DFT results

With r²SCAN, we obtain for the (20-1) surface of Ba(BrO<sub>3</sub>)<sub>2</sub>·H<sub>2</sub>O (C2/c, monoclinic) an ionisation energy of 7.31 eV.

Calculations on the (110) surface of CdSnSb<sub>2</sub> (I-42d, tetragonal) with r2SCAN+rVV10 yield an ionisation energy of 4.80 eV.